DFT results

| crystal | space group | system | functional | remark | result |
|---|---|---|---|---|---|
| Hf₂Bi₃Sb₃ | Cm | - | OFR2 | - | electronic DOS in a window of about ±0.4 eV centered on the Fermi energy 0.483 states/eV per atom |
| LuPtSn | P31m | point defect Pt(Sn) (q = 0), 27-atom cell | SOGGA11 | - | electronic DOS in a window of about ±0.4 eV centered on the Fermi energy 0.455 states/eV per atom |
| Cs₄NiO₄ | C2/m | - | PBEsol | - | electronic DOS in a window of about ±0.4 eV centered on the Fermi energy 0.643 states/eV per atom; spin polarisation near the Fermi level -80.99 %; highest spin magnetic moment among all atomic sites 0.865 Bohr magnetons |
| TiFePd₄ | Cmmm | - | r2SCAN | - | electronic DOS in a window of about ±0.4 eV centered on the Fermi energy 0.625 states/eV per atom; spin polarisation near the Fermi level -41.63 %; highest spin magnetic moment among all atomic sites 3.161 Bohr magnetons |
| HfAuIn | P-6m2 | Mg substituting for In, 1 in 12 | HSE06 | doubtful: the cells may differ in a second way, such as a distortion that only some of them made, so their differences needn't come from the stated change | electronic DOS in a window of about ±0.4 eV centered on the Fermi energy 0.386 states/eV per atom |
| Nb2W2S7Te | P1 | - | optB86b-vdW | - | electronic DOS in a window of about ±0.4 eV centered on the Fermi energy 0.492 states/eV per atom |
| SrCaMg₂Zn₂Ge₄ | C222 | - | HSE06 | - | electronic DOS in a window of about ±0.4 eV centered on the Fermi energy 0.237 states/eV per atom |
| La₂Rh₄InSn₃ | P-4m2 | - | HSE12 | - | electronic DOS in a window of about ±0.4 eV centered on the Fermi energy 0.499 states/eV per atom |
| IrPtSn4 | P4/mmm | - | r2SCAN | doubtful | electronic DOS in a window of about ±0.4 eV centered on the Fermi energy 0.279 states/eV per atom |
| W₂Ir₉Pd | P4/mmm | point defect Ir(W) (q = 0), 48-atom cell | r2SCAN | - | electronic DOS in a window of about ±0.4 eV centered on the Fermi energy 0.681 states/eV per atom |
| YAg₅ | F-43m | - | vdW-DF-cx | - | electronic DOS in a window of about ±0.4 eV centered on the Fermi energy 0.498 states/eV per atom |
| Ca2Pt4CuGe3 | P-4m2 | - | r2SCAN-L | - | electronic DOS in a window of about ±0.4 eV centered on the Fermi energy 0.487 states/eV per atom |
| Ba₈Pd₃P | R-3m | - | HSE06 | - | electronic DOS in a window of about ±0.4 eV centered on the Fermi energy 0.644 states/eV per atom |
| Sc₂TiN₃ | I4/mmm | point defect P(N) (next to 5 Sc and 1 Ti), 1 in 15 | PBEsol | - | electronic DOS in a window of about ±0.4 eV centered on the Fermi energy 0.233 states/eV per atom |
| Nb₅Cr | Cmmm | point defect Zr(Nb) (site 2 of 3), 5% Zr | HSE06 | doubtful: this method may have relaxed the cell to another structure than the given one | electronic DOS in a window of about ±0.4 eV centered on the Fermi energy 0.853 states/eV per atom |
| BaPd5Au7 | C2 | neutral Au vacancy (next to 8 Au, 1 Ba and 5 Pd), 26-atom cell | optB88-vdW | - | electronic DOS in a window of about ±0.4 eV centered on the Fermi energy 0.531 states/eV per atom |
| Hf₄NbC₅ | R-3m | point defect P(C) (site 3 of 3), 1 in 20 | r2SCAN | - | electronic DOS in a window of about ±0.4 eV centered on the Fermi energy 0.204 states/eV per atom |
| SrLaRh₅As₂ | P4/mmm | point defect Zr(La), 1 in 4 | PBEsol | - | electronic DOS in a window of about ±0.4 eV centered on the Fermi energy 0.503 states/eV per atom |
| Hf3Zr3FeSe2 | P31m | - | HSEsol | - | electronic DOS in a window of about ±0.4 eV centered on the Fermi energy 0.448 states/eV per atom |
| TiPt3Ag2 | P2/m | - | HSE06 | - | electronic DOS in a window of about ±0.4 eV centered on the Fermi energy 0.320 states/eV per atom |
| Y₂Ir₄NiGa₃ | C222 | point defect Ge(Ga) (4-fold site), 1 in 9 | HSE06 | - | electronic DOS in a window of about ±0.4 eV centered on the Fermi energy 0.421 states/eV per atom |
| SrAgSi | P63/mmc | As substituting for Si, 1 in 8 | HSE06 | - | electronic DOS in a window of about ±0.4 eV centered on the Fermi energy 0.561 states/eV per atom |
| WNi4 | C2/m | - | optB86b-vdW | - | electronic DOS in a window of about ±0.4 eV centered on the Fermi energy 1.003 states/eV per atom |
| HfTi₂TaN₄ | P3m1 | point defect Nb(Ta) (site 2 of 2), 25% Nb | PBEsol | - | electronic DOS in a window of about ±0.4 eV centered on the Fermi energy 0.363 states/eV per atom |
| 1T-zirconium(IV) telluride | - | - | r2SCAN+D3(BJ)+SOC | - | electronic DOS in a window of about ±0.4 eV centered on the Fermi energy 0.253 states/eV per atom |
| Hf5Se7Te3 | P3m1 | neutral Te vacancy (site 3 of 3), 45-atom cell | rVV10 | - | electronic DOS in a window of about ±0.4 eV centered on the Fermi energy 0.319 states/eV per atom |
| Y₆CuSe₃S₂ | C2/m | - | r2SCAN | - | electronic DOS in a window of about ±0.4 eV centered on the Fermi energy 0.381 states/eV per atom |
| W₁₁Mo₅ | Pm | point defect V(W) (q = 0) (site 1 of 8), 32-atom cell | r2SCAN+D3(BJ)-ATM | - | electronic DOS in a window of about ±0.4 eV centered on the Fermi energy 0.472 states/eV per atom |
| NbRhCo2 | P4/mmm | neutral Nb-on-Rh antisite, 32-atom cell | r2SCAN | - | electronic DOS in a window of about ±0.4 eV centered on the Fermi energy 0.799 states/eV per atom |
| Au₁₄CuGe | Amm2 | point defect V(Au) (q = 0) (site 3 of 7), 32-atom cell | PBEsol | - | electronic DOS in a window of about ±0.4 eV centered on the Fermi energy 0.317 states/eV per atom |
| cubic perovskite BaMoO3 | Pm-3m | Mn substituting for Mo, 1 in 8 | EV93 | - | electronic DOS in a window of about ±0.4 eV centered on the Fermi energy 0.374 states/eV per atom; net μ_spin per cell 6.709 Bohr magnetons; highest spin magnetic moment among all atomic sites 4.251 Bohr magnetons |
| triplatinum tetroxide | Pm-3n | - | SOGGA | - | electronic DOS in a window of about ±0.4 eV centered on the Fermi energy 0.697 states/eV per atom |